Simulation summary

Calculations on In₄AsSe₃ (I4/mmm, #139) with r²SCAN+rVV10, for the best-conducting or the mean polarisation yield a ħω_p of the lowest plasmon (most conductive polarisation or polarisation average) of 1.83 eV. Calculations on Mg6Au (Cmcm) with r²SCAN yield a net spin moment of 0.00 μ_B/atom. With r²SCAN, we obtain for Na₂Ba₂In intermetallic (I4/mmm, #139) a √⟨v_F²⟩ of 5.17 10⁵ m/s, a Drude plasma frequency for E ∥ a of 3.69 eV, a b-axis plasma energy ħω_p of 3.69 eV and a c-axis plasma frequency of 2.63 eV. Calculations on the (120) surface of niobium antimonide (Nb₅Sb₄) (I4/m, #87) with r²SCAN+rVV10 yield a surface energy γ of 1.22 J/m^2. Calculations on NdCuAl₃ intermetallic (I4mm, #107) with r²SCAN yield a ΔEf of -0.52 eV/atom. With r²SCAN+U, we obtain for iron antimonate (I4₁md, #109) a calculated E_gap of 1.88 eV. Calculations on Pd₂AgAu intermetallic (R3m, #160) with r²SCAN yield a mass density of 13.35 g cm⁻³, an energy above the lowest-energy combination of other phases of 55 meV/atom, an E_coh per atom of 3.67 eV/atom and an electronic DOS g(EF) of 0.70 per eV per atom. Calculations on zinc blende magnesium telluride with a photodiode's simulation (drift-diffusion, with HSE06's gap and AMSET on r²SCAN's bands) yield a quantum efficiency under 355 nm illumination of 100 %. Calculations on Zn₃Sb₂O₈ (P2₁/c, #14) with HSE06 yield a calculated direct band gap of 3.19 eV. Experiment gives YAl3 (phase not stated) a density of 3.613 g/cm³ (X-ray density). With r²SCAN, we obtain for L12 yttrium trialuminide a mass density of 3.70 g cm⁻³, an energy above the lowest-energy combination of other phases of 31 meV/atom, an E_coh per atom of 4.17 eV/atom and an electronic DOS g(EF) of 0.27 per eV per atom. Calculations on the (010) surface of Hf3GeC (Cmcm) with r²SCAN yield a surface energy γ of 2.08 J/m^2. With r²SCANh, we obtain for silver copper ruthenium oxide (Ag₂CuRuO₄) (P2/m, #10) (remark: the magnetic order is undecided) a maximum on-site magnetic moment of 1.16 Bohr magnetons, a magnetization of 0.00 T and an energy gain of the FM state over the most stable alternative spin configuration of -64 meV per magnetic atom. Calculations on the (110) surface of Y₄ZrRh₅ intermetallic (P4/mmm, #123) with r²SCAN yield a vacuum work function of 3.60 eV. Calculations on hafnium tin oxide (Hf₃SnO₈) (P2, #3) with Boltzmann equation in r²SCAN yield a ratio of coherence conductivity κc to total lattice thermal conductivity κL at room temperature (BTE with the r2SCAN functional) of 3.00 %, a κL,max/κL,min at room temperature (r2SCAN, BTE) of 1.55, a minimum over directions of the lattice thermal conductivity κl at room temperature from r2SCAN Boltzmann transport of 8.49 W m-1 K-1, a ⟨Γ/ω⟩ (phonon BTE, r2SCAN, 300 K) of 1.30 % and a lattice thermal conductivity (κxx + κyy + κzz)/3 at room temperature in r2SCAN of 11.41 W m-1 K-1. With HSE06, we obtain for Ca3Al2O6 (I4/mmm) a largest principal value of the lattice thermal conductivity tensor at room temperature (HSE06, phonon BTE) of 8.06 W m-1 K-1. Calculations on hafnium selenide (HfSe₅) (Cmcm, #63) with r²SCAN+D4 yield a net spin moment of 0.00 μ_B/atom. With Boltzmann equation in r²SCAN, with Sn's mass set to 28.1, we obtain for SnGe₃O₈ (P3₂21, #154) (temperature: 300, mass of: Sn, mass: 28.1) an average lattice thermal conductivity at room temperature (BTE, r2SCAN) with the atomic mass of one element changed of 2.96 W m-1 K-1, a lattice thermal conductivity along the most conductive direction at room temperature (BTE, r2SCAN, atomic mass of one element changed) of 4.69 W m-1 K-1, a lattice thermal conductivity along the least conductive direction at room temperature (BTE, r2SCAN, one element's atomic mass modified) of 2.09 W m-1 K-1, a ratio of κph along the most conductive direction to that along the least conductive at room temperature with one element assigned a different mass (Boltzmann transport, r²SCAN meta-GGA) of 2.24, a κ_lat (avg., isotopically pure, 300 K, r2SCAN-BTE, mass of one element modified) of 2.99 W m-1 K-1 and an average phonon linewidth-to-frequency ratio at room temperature from the r2SCAN Boltzmann transport equation with the mass of one element modified of 2.00 %. With HSE06, we obtain for lithium magnesium tin sulfide (Li₂MgSnS₄) (I4̄, #82) a calculated direct band gap of 3.62 eV. Calculations on technetium cobalt germanide (TcCoGe₄) (I4/mcm, #140) with r²SCAN yield a net spin moment of 0.00 μ_B/atom. Calculations on magnesium cadmium zinc telluride (MgCd₂ZnTe₄) (I4̄2m, #121) with r²SCAN yield a cell volume per atom of 33.1 Å^3/atom. Experimentally, ZnGa2S4 (I-4) has a density of 3.8 g/cm³ (defect chalcopyrite, structure uncertain). Calculations on defect chalcopyrite zinc thiogallate with HSE06 yield a calculated direct band gap of 3.49 eV, a mass density of 3.71 g cm⁻³ and an energy above the lowest-energy combination of other phases of -29 meV/atom. Calculations on GeSiO4 (I-4) with strained cells' levels (r²SCAN, without spin-orbit coupling) yield an electron deformation potential of 0.8 eV. Calculations on Sr₆Mg₂₃ intermetallic (Fm3̄m, #225) with r²SCAN yield a bulk modulus of 30 GPa. With r²SCAN, we obtain for CsNa2Be6(BO3)5 (C2) a net spin moment of 0.00 μ_B/atom. Calculations on magnesium tungsten oxide (Mg₃WO₆) (R3̄, #148) with r²SCAN+rVV10 yield a mass density of 5.44 g cm⁻³, an energy above the lowest-energy combination of other phases of 39 meV/atom and an E_coh per atom of 5.88 eV/atom. In the lab, Cu3Sb (phase not stated) shows a formation enthalpy of -2.5 kcal/mol (298 K). Calculations on D03 tricopper antimonide with r²SCAN yield a ΔEf of 0.21 eV/atom. Calculations on SnAs (Pm-3m) with r²SCAN yield a mass density of 7.10 g cm⁻³, an energy above the lowest-energy combination of other phases of 393 meV/atom, an E_coh per atom of 2.72 eV/atom and an electronic DOS g(EF) of 0.54 per eV per atom. Calculations on Ga2Te3 (Cc) with r²SCAN with the gap of HSE06, with independent particles yield an imaginary refractive index k of the film at 532 nm of 0.90 and a film n at 532 nm of 3.86. Calculations on In3GaO6 (R-3) with Boltzmann equation in r²SCAN yield a ratio of coherence conductivity κc to total lattice thermal conductivity κL at room temperature (BTE with the r2SCAN functional) of 5.28 %, a κL,max/κL,min at room temperature (r2SCAN, BTE) of 1.19, a minimum over directions of the lattice thermal conductivity κl at room temperature from r2SCAN Boltzmann transport of 10.46 W m-1 K-1, a ⟨Γ/ω⟩ (phonon BTE, r2SCAN, 300 K) of 1.96 %, a r2SCAN BTE lattice thermal conductivity at room temperature, averaged over x, y and z of 11.80 W m-1 K-1 and a r2SCAN orientationally averaged lattice thermal conductivity κ_lat for 20 nm grains at room temperature of 3.41 W m-1 K-1. Calculations on potassium manganese sulfide (K₂Mn₃S₄) (P2/c, #13) with r²SCAN with the gap of HSE06, with independent particles yield an imaginary refractive index k of the film at 248 nm of 0.83 and a film n at 248 nm of 2.45. Calculations on alpha-cadmium uranate with r²SCAN yield a calculated direct band gap of 2.50 eV. Calculations on PrMgPb intermetallic (I4/mmm, #139) (gap: HSE06) with r²SCAN, with independent particles yield a thickness needed to block 193 nm light to OD 3 of 55 nm, a film n at 193 nm of 0.75 and an imaginary refractive index k of the film at 193 nm of 2.09.